DFT results

Q: What does r2SCAN+D3(BJ) give for a bismuth-for-tantalum substitution (next to 6 S) in triclinic TaWS3Se [P1] (1 out of 4)?
A: The DOS within ~0.4 eV of EF is 0.356 states/eV per atom.

Q: What does r2SCAN give for orthorhombic YZrZn [Cmcm]?
A: The DOS within ~0.4 eV of EF is 0.776 states/eV per atom.

Task: estimate the PBEsol result for a neutral copper-on-silicon antisite defect in tetragonal Cu2PdSiTe4 [I-42m] (simulation box of 32 atoms).
Answer: DOS within ~0.4 eV of EF 0.571 states/eV per atom

Task: estimate the HSE06+D3(BJ) result for an antimony-for-tungsten substitution (next to 6 Te) in trigonal W2V2S5Te3 [P3m1] (1 out of 6).
Answer: DOS within ~0.4 eV of EF 0.225 states/eV per atom, spin polarization around the Fermi energy 10.70 %, M_tot per cell 5.755 Bohr magnetons and highest spin moment of any atom 1.185 Bohr magnetons

Q: What does HSE06 give for Nb substituting for Zr (site 1 of 3) in Zr5TiN6 [C2/m] (1 in 15)?
A: The DOS within ~0.4 eV of EF is 0.321 states/eV per atom.

Task: estimate the HSEsol result for hexagonal Zr6TiBi2 [P-62m].
Answer: DOS within ~0.4 eV of EF 0.534 states/eV per atom, Hill-averaged shear modulus GH 51.62 GPa, isotropic Young's modulus in the Voigt–Reuss–Hill (VRH) scheme 133.3 GPa, stiffness matrix element C11 179.7 GPa, stiffness matrix element C12 88.79 GPa and stiffness matrix element C13 79.67 GPa

Task: estimate the PBEsol result for a neutral hydrogen interstitial defect in monoclinic Sn2Si3 [Cm] (simulation box of 30 atoms).
Answer: DOS within ~0.4 eV of EF 0.139 states/eV per atom

Task: estimate the r2SCAN+D3(BJ) result for Cl substituting for S (site 4 of 4) in TaW3S8 [Imm2] (1 in 16).
Answer: DOS within ~0.4 eV of EF 0.156 states/eV per atom

Q: What does r2SCAN give for a silicon-for-carbon substitution (site 4 of 4) in monoclinic Ta7NbC8 [P2/m] (1 out of 16)?
A: The DOS within ~0.4 eV of EF is 0.304 states/eV per atom.

Task: estimate the r2SCAN result for a neutral vacant magnesium site (site 3 of 3) in tetragonal Mg5Ag4Zn [P4/mmm] (simulation box of 40 atoms).
Answer: DOS within ~0.4 eV of EF 0.268 states/eV per atom

Q: What does SCAN+rVV10 give for a lead-for-nickel substitution in γ′-trinickel aluminide [Pm-3m] (8.33% Pb substitution) (remark: doubtful: the average over energy may be far from the value at the Fermi level itself, and can even change the other way)?
A: The DOS within ~0.4 eV of EF is 0.629 states/eV per atom.

Task: estimate the optPBE-vdW result for tetragonal Hf2GaBi3 [P-4m2].
Answer: DOS within ~0.4 eV of EF 0.465 states/eV per atom

Task: estimate the LDA result for a neutral fluorine interstitial defect in tetragonal Si3C2Ge [P-4m2] (simulation box of 48 atoms).
Answer: DOS within ~0.4 eV of EF 0.164 states/eV per atom

Task: estimate the SCAN+rVV10 result for a neutral vanadium-on-niobium antisite defect (site 3 of 3) in trigonal Nb3V2C2N3 [P3m1] (simulation box of 40 atoms).
Answer: DOS within ~0.4 eV of EF 0.526 states/eV per atom

Task: estimate the r2SCAN result for a lanthanum-for-titanium substitution (15-fold site) in hexagonal Ti5Sn3 [P63/mcm] (1 out of 20).
Answer: DOS within ~0.4 eV of EF 0.844 states/eV per atom

Q: What does r2SCAN give for a neutral In vacancy (next to 12 Cu and 4 In) in HfCu8In3 [P3m1] (36-atom cell)?
A: The DOS within ~0.4 eV of EF is 0.282 states/eV per atom.

Task: estimate the HSE06 result for a silver-for-iridium substitution in tetragonal ScIr2In [P4/mmm] (1 out of 16).
Answer: DOS within ~0.4 eV of EF 0.235 states/eV per atom

Task: estimate the WC result for tetragonal MgPt2In [P4/mmm].
Answer: DOS within ~0.4 eV of EF 0.303 states/eV per atom

Q: What does PBEsol give for a carbon-for-nitrogen substitution (next to 3 Mo and 3 Zr) in orthorhombic ZrMoN2 [Pnma] (1 out of 16)?
A: The DOS within ~0.4 eV of EF is 0.290 states/eV per atom.

Task: estimate the BLYP result for an iridium-for-rhodium substitution in orthorhombic LaRhNiAl2 [Cmme] (1 out of 6).
Answer: DOS within ~0.4 eV of EF 0.655 states/eV per atom

Task: estimate the PBEsol result for a neutral Ti-on-Sc antisite (next to 4 Ti and 8 Zr) in Sc2HfZr4Ti [P4/mmm] (32-atom cell).
Answer: DOS within ~0.4 eV of EF 1.448 states/eV per atom

Q: What does BEEF-vdW give for a lead-for-silver substitution (site 2 of 3) in trigonal Ag2Cu [P-3m1] (1 out of 24)?
A: The DOS within ~0.4 eV of EF is 0.283 states/eV per atom.

Task: estimate the r2SCAN result for a neutral vacant rhodium site in tetragonal MgRh2Ga4 [P42/mnm] (simulation box of 28 atoms).
Answer: DOS within ~0.4 eV of EF 0.352 states/eV per atom

Q: What does BLYP give for hexagonal Ti2V2AlN3 [P63/mmc]?
A: The DOS within ~0.4 eV of EF is 0.548 states/eV per atom.